Calculated properties

rhodium silicide (RhSi) (Pnma, no. 62), Pt solute, chemical-potential range limited by precipitation of the pure elements or by vacancies forming spontaneously, without other compounds as competing phases
functional: PBEsol on r2SCAN geometries
remark: the same calculation in r2SCAN missed its lab check
equilibrium activation energy of diffusion by Rh vacancies, from its most stable site (Rh-rich): 5.72 eV
equilibrium activation energy of diffusion by Rh vacancies, from its most stable site (Si-rich): 3.95 eV